Q: What does HSE06 give for C on O's site next to C on Si's site in alpha-quartz SiO2 (space group P3221) (in its lowest form at each charge) (remark: depends on the cell's size; not checked against measurements)?
A: The pressure coefficient of the transition level's height above the valence band (+1/0) is 100 meV/GPa and the pressure coefficient of the transition level's depth below the conduction band (+1/0) is 5 meV/GPa.

Task: estimate the DD-r²SCAN result for a Sr dopant on a La site in rhombohedral perovskite lanthanum aluminate (lowest-energy structure taken separately for each charge) (remark: rough, as the host's stress is far from linear; not checked against measurements).
Answer: pressure coefficient of the transition level's height above the valence band (0/-1) -4 meV/GPa and pressure coefficient of the transition level's depth below the conduction band (0/-1) -5 meV/GPa